| Compound | Case | Theory | Remark | C_Q(¹⁷O) [MHz] | Asymmetry parameter of the nuclear quadrupole interaction |
|---|---|---|---|---|---|
| amorphous InGaZnO4 with a low mass density of 5.24 g cm⁻³ | O atom (bonded to 1 In, 1 Ga and 1 Zn; 3.39 Å from the defect) at an O vacancy (charge 0; the missing O was bonded to 2 In and 2 Zn; nearest metals In at 1.7 Å, Zn at 1.9 Å, In at 2.1 Å, Zn at 2.1 Å and Ga at 3.4 Å) | DFT (r2SCAN) | such values missed their lab check; a learned potential made the glass; the sign means little, as η is near 1 | -3.19 | 0.95 |